Task: estimate the DFT (r2SCAN) result for VPt (P4/mmm).
Answer: DOS near E_F (about ±0.4 eV) 0.750 states/eV per atom

Q: What does DFT (LDA) give for Hf3MoC4 (Pm-3m)?
A: The formation energy from the elements is -0.8 eV atom⁻¹.

Task: estimate the DFT (r2SCAN) result for LaBrClI (Pm, #6) ([100], [010] shear strain component = +1.12%).
Answer: lowest ω_opt(Γ) (< 0 if imaginary) 60.07 1/cm

Task: estimate the MACE-MPA-0 (machine-learned potential) result for pyrite-type platinum pernitride.
Answer: atomic volume 10 Å³ per atom

Q: What does evGW0@r2SCAN give for Nb3VS10 (Pm, #6)?
A: The computed bandgap energy is 1.2 eV.

Q: What does DFT (r2SCAN) give for Pd3In (Pm-3m) (-1.6% uniaxial strain along [110])?
A: The DOS near E_F (about ±0.2 eV) is 0.720 states/eV per atom, the mean Fermi speed is 3.934 10⁵ m/s, the E(ε) − E(0) is 1.403 meV per atom and the uniaxial stress (+ tensile, − compressive) is -1.966 GPa.

Q: What does HISS give for Pt4Mg3In5 (P-43m, #215)?
A: The atomic volume is 21 Å³ per atom.

Task: estimate the DFT-PBEsol result for Nb4Rh4SbP3 (P-43m).
Answer: Hill shear modulus 19.78 GPa, E_VRH 57.36 GPa, elastic constant C11 204.1 GPa, elastic constant C12 183.4 GPa, elastic constant C44 30.46 GPa and ν_VRH 0.450